{"formula": "adsorbate-free Pt (111) facet", "case": "surface Pt atom (bonded to H and 9 Pt; 0.1 Å above the adsorbate-free surface's top heavy atom; one of 3 alike) beside the adsorbed product of the step NH3 → NH2* + H* (NH3 dissociates at a bond to H), coverage 0.94 per nm²", "xc": "PBEsol ΔSCF on r2SCAN+rVV10 geometries", "remark": "the program warned about the relaxation's electronic state; the product may have lower forms", "Pt 4f7/2 core-level binding energy relative to E_F (calibrated against one experimental peak) [eV]": 70.84, "ΔBE(Pt 4f7/2) vs. the substrate peak [eV]": -0.23}